Calculated properties

We ran r²SCAN on Sr3Si4 in #71 and found that its shortest Si–Si distance is 2.41 Å and its dNN(Sr–Si) is 3.24 Å.
We ran r²SCAN on ScNb2Mn9 in #12 and found that its enthalpy of formation is 0.00 eV/atom.
We ran r2SCAN+SOC on KSnBr2F in P21/m and found that its r2SCAN Eg w/ SOC is 3.23 eV.
When In4SnTe7 in #31 is calculated with r2SCAN+rVV10, the valence-band separation Ev1 − Ev2 is 0.00 eV.
When Sr2Ag12Ga5 in #166 is calculated with r²SCAN, the reflectivity (450 nm) is 64 %, the reflectivity (550 nm) is 75 %, the reflectivity (633 nm) is 77 % and the reflectivity (650 nm) is 78 %.
When Sc5ZrGa6 in #65 is calculated with r²SCAN, the number of electrons in occupied 3d states per Sc atom is 1.9, the centroid of the occupied Sc 3d PDOS (EF = 0) is -2.12 eV, the number of electrons in occupied 4d states per Zr atom is 3.2, the centroid of the occupied Zr 4d PDOS (EF = 0) is -2.22 eV, the number of electrons in occupied 4s states per Ga atom is 1.2 and the centroid of the occupied Ga 4s PDOS (EF = 0) is -6.94 eV.
We ran r²SCAN on YAu3Al7 in R-3c and found that its CIE L* is 81, its a* is 0.00, its b* value is 0.00 and its colour coordinate C* (CIELAB) is 0.00.
When Ca10(AsO4)6(CO3) in #1 is calculated with r²SCAN, the electron density-of-states effective mass is 0.51 m_0, the Nc at room temperature is 9.1e+18 per cm³, the ΔE to next CB is 1.37 eV, the density of states effective mass of holes is 18 m_0, the effective density of states in the valence band at room temperature is 1.9e+21 per cm³ and the valence-band separation Ev1 − Ev2 is 0.39 eV.
When Ru5InSi4 in P4/mmm is calculated with r²SCAN, the free-carrier plasma frequency is 4.97 eV, the vF,rms is 7.89 ×10⁵ m/s, the ρ0 × λ is 16.5 ×10⁻¹⁶ Ω m², the ωp,min is 3.51 eV, the largest principal plasma frequency is 5.56 eV and the resistivity–mean free path product along the best axis is 13.3 ×10⁻¹⁶ Ω m².
When HfPdPtZn in #119 is calculated with r²SCAN, the dNN(Hf–Pd) is 2.79 Å, the dNN(Hf–Pt) is 2.79 Å and the dNN(Pd–Zn) is 2.79 Å.
When YNi2Sn2 in #129 is calculated with r²SCAN, the unscreened intraband plasma energy is 4.86 eV, the minimum principal-axis bare plasma energy ħω_p,min is 4.62 eV, the lowest volume plasmon energy Ep is 14.76 eV, the −Re(ε)/Im(ε) at a wavelength of 633 nm is 0.10, the solar absorptance of an opaque sample is 44 % and the daylight transmittance of a 10 nm film is 38 %.
We ran r2SCAN shifted to the HSE06 gap on Y2O2Se in #194 and found that its direct absorption onset at α = 1 μm⁻¹ is 3.76 eV, its computed absorption onset relative to the band gap is 0.67 eV, its direct absorption onset at α = 10 μm⁻¹ is 4.75 eV, its direct optical absorption coefficient α at λ = 589 nm is 0.00 per μm and its ideal solar cell efficiency for a 0.5 μm thick absorber with direct absorption only is 0.6 %.
We ran r2SCAN shifted to the HSE06 gap on AuRhF5 in #15 and found that its computed absorption onset relative to the band gap is 0.19 eV, its direct absorption onset at α = 10 μm⁻¹ is 2.30 eV, its direct optical absorption coefficient α at λ = 589 nm is 0.00 per μm and its ideal solar cell efficiency for a 0.5 μm thick absorber with direct absorption only is 17.0 %.
We ran r²SCAN on MgZr3N in #12 and found that its mean atoms-in-molecules (AIM) basin volume for Mg is 10.0 Å3, its mean atoms-in-molecules (AIM) basin volume for Zr is 23.5 Å3 and its mean atoms-in-molecules (AIM) basin volume for N is 12.7 Å3.
When Fr5CuBi2 in #166 is calculated with r2SCAN+rVV10, the absolute value of the nuclear quadrupole coupling constant of bismuth is 21.9 MHz and the highest nuclear quadrupole resonance frequency of bismuth is 3.65 MHz.
We ran r2SCAN+rVV10 on BaLaAgTe3 in #11 and found that its ratio of bulk modulus to shear modulus is 1.91, its longitudinal sound velocity vL is 3.16 km/s, its transverse acoustic velocity is 1.75 km/s, its average sound speed v_avg is 1.95 km/s, its Debye characteristic temperature is 177 K and its glass limit of κ_lat is 0.34 W/m-K.
We ran r²SCAN on CaMg5Rh6 in Immm and found that its CIE L* is 79, its a* is 1, its b* value is 5 and its colour coordinate C* (CIELAB) is 5.
When erlichmanite (OsS2) is calculated with HSE, the computed minimum direct band gap is 1.15 eV, the computed SOC-corrected band gap is 0.67 eV and the computed Eg^dir (with SOC) is 0.75 eV. Measurements on OsS2 (Pa-3) find an optical gap of 2.0 eV (300 K, direct).
We ran r²SCAN on Sc3AgGa2 in P-3m1 and found that its Re(ε) at 633 nm is 1.6 and its imaginary dielectric function ε2(633 nm) is 19.
When NbPdAu in #62 is calculated with r²SCAN, the interband ε2 at 3 eV is 15 and the interband ε2 at 5 eV is 11.
When FeNpTiO6 in #102 is calculated with HSE, the computed minimum direct band gap is 1.80 eV.
We ran r²SCAN on Ti6CrRh5 in #65 and found that its mean atomic volume is 14.5 Å³/atom.
When Rb2PmTbO4 in #10 is calculated with r2SCAN shifted to the HSE06 gap (remark: 4f levels left out), the direct absorption onset at α = 1 μm⁻¹ is 5.01 eV, the computed absorption onset relative to the band gap is 0.14 eV, the direct absorption onset at α = 10 μm⁻¹ is 5.39 eV, the direct optical absorption coefficient α at λ = 589 nm is 0.00 per μm and the ideal solar cell efficiency for a 0.5 μm thick absorber with direct absorption only is 0.0 %.
We ran r²SCAN on La2Pd5Sn in #107 and found that its reflectivity (450 nm) is 43 %, its reflectivity (550 nm) is 49 %, its reflectivity (633 nm) is 52 % and its reflectivity (650 nm) is 54 %.
When SrCa4O5 in #12 is calculated with r²SCAN, the elastic constant C11 is 208 GPa, the elastic constant C12 is 62.6 GPa, the elastic constant C13 is 61.2 GPa, the elastic constant C22 is 209 GPa, the elastic constant C23 is 58.6 GPa and the elastic constant C33 is 210 GPa.
We ran r²SCAN on YFe6Si6 in #191 and found that its interband ε2 at 3 eV is 13 and its interband ε2 at 5 eV is 15.
We ran r²SCAN on Sc12MgNi6 in #204 and found that its number of electrons in occupied 3d states per Sc atom is 1.9, its centroid of the occupied Sc 3d PDOS (EF = 0) is -1.40 eV, its number of electrons in occupied 3d states per Ni atom is 8.9 and its centroid of the occupied Ni 3d PDOS (EF = 0) is -2.25 eV.
When SrZn2GaAl in #107 is calculated with r²SCAN, the reflectivity (450 nm) is 50 %, the reflectivity (550 nm) is 55 %, the reflectivity (633 nm) is 45 % and the reflectivity (650 nm) is 44 %.
We ran r²SCAN on marcasite-type FeSe2 in #58 and found that its modulus of rigidity is 102 GPa, its Young's modulus (Y) is 240 GPa, its lateral contraction ratio ν is 0.18, its ρ is 7.19 g/cm3, its hydrostatic bulk modulus is 125 GPa and its universal anisotropy index A^U is 0.20. As measured, FeSe2 (Pnnm) has a density of 7.21 g/cm³ (ferroselite) and a bulk modulus of 121.6 GPa (marcasite type (ferroselite), single crystal, 298 K, second-order Birch-Murnaghan fit to 46 GPa, X-ray diffraction under pressure).
When Nb3SI3Br3Cl in P3m1 is calculated with r2SCAN+rVV10, the absolute value of the nuclear quadrupole coupling constant of chlorine is 13.8 MHz and the highest nuclear quadrupole resonance frequency of chlorine is 6.89 MHz.
When SmSI in R-3m is calculated with r2SCAN+rVV10 shifted to the HSE06 gap (remark: 4f levels left out), the direct absorption onset at α = 1 μm⁻¹ is 3.64 eV, the computed absorption onset relative to the band gap is 0.35 eV, the direct absorption onset at α = 10 μm⁻¹ is 4.20 eV, the direct optical absorption coefficient α at λ = 589 nm is 0.00 per μm and the ideal solar cell efficiency for a 0.5 μm thick absorber with direct absorption only is 0.7 %.
When Cs2Li2GeCl6 in C2/m is calculated with r2SCAN+rVV10, the absolute value of the nuclear quadrupole coupling constant of lithium is 0.263 MHz, the highest nuclear quadrupole resonance frequency of lithium is 0.132 MHz, the electric field gradient Vzz at Ge is 1.84 ×10²¹ V/m², the η of the EFG at Ge is 0.18, the absolute value of the nuclear quadrupole coupling constant of germanium is 8.74 MHz and the highest nuclear quadrupole resonance frequency of germanium is 1.45 MHz.